Within r²SCAN, GaNi3Sc2 (P6_3/mmc) is found to have a colour parameter L* of 82, a CIELAB a* (+ red, − green) of 3, a CIE 1976 b* coordinate of 3 and a CIELAB chroma C* of 4.
RhTl2F8 (C2/m) was studied in r²SCAN, where its colour parameter L* equals 46, its CIELAB a* (+ red, − green) equals -5, its CIE 1976 b* coordinate equals 11 and its CIELAB chroma C* equals 12.
Ga4Rh3 (R-3m) was studied in r²SCAN, where its colour parameter L* equals 79, its CIELAB a* (+ red, − green) equals -3, its CIE 1976 b* coordinate equals 12 and its CIELAB chroma C* equals 12.
Ta3Ti (P4/mmm) was studied in r²SCAN, where its colour parameter L* equals 69, its CIELAB a* (+ red, − green) equals 16, its CIE 1976 b* coordinate equals -1 and its CIELAB chroma C* equals 16.
PdSnGe (F-43m) was studied in r²SCAN, where its colour parameter L* equals 83, its CIELAB a* (+ red, − green) equals -4, its CIE 1976 b* coordinate equals 2 and its CIELAB chroma C* equals 4.
Within r²SCAN, Pd6Ba5 (Cmmm) is found to have a colour parameter L* of 70, a CIELAB a* (+ red, − green) of 2, a CIE 1976 b* coordinate of 1 and a CIELAB chroma C* of 2.
Au3Zn5 (Cmmm) was studied in r²SCAN, where its colour parameter L* equals 91, its CIELAB a* (+ red, − green) equals -1, its CIE 1976 b* coordinate equals 4 and its CIELAB chroma C* equals 4.
Within r²SCAN, Zr2VMn3 (R-3m) is found to have a colour parameter L* of 78, a CIELAB a* (+ red, − green) of 0.00, a CIE 1976 b* coordinate of -1 and a CIELAB chroma C* of 2.